DFT results

We ran DFT-HSE06 on PtSrGe3 [I4mm, #107] (r2SCAN-relaxed structure) and found that its Fermi velocity averaged over the Fermi surface is 9.02 ×10⁵ m/s.
We ran DFT-HSE06 on GaNiHf [P-62m, #189] (r2SCAN-relaxed structure) and found that its Fermi velocity averaged over the Fermi surface is 6.09 ×10⁵ m/s.
When A15 Mo3Os [Pm-3n] (r2SCAN structure) is calculated with r²SCAN+SOC, the Fermi velocity averaged over the Fermi surface is 3.72 ×10⁵ m/s.
When Ga4Ca [I4/mmm, #139] (r2SCAN-relaxed structure) is calculated with r²SCAN+SOC, the Fermi velocity averaged over the Fermi surface is 11.1 ×10⁵ m/s.